Calculated properties

According to DFT-r2SCAN, monoclinic Y10PN [P2/m] (remark: without LO-TO splitting) has a highest zone-center phonon of 389 cm⁻¹.
According to DFT-HSE06, tetragonal CsAgPo [P4/nmm] (under biaxial strain of +1% in the (001) plane) (remark: without LO-TO splitting) has a highest zone-center phonon of 84 cm⁻¹.
At the DFT-PBEsol level, rhombohedral B5P3AsSb [R3m] (remark: doubtful: the gap is so narrow that the bands may be crossed or inverted) shows a computed band gap of 0.10 eV.
According to MS0, trigonal Hg5MgS4Te2 [P3m1] has a volume of 28.1 Å³ per atom.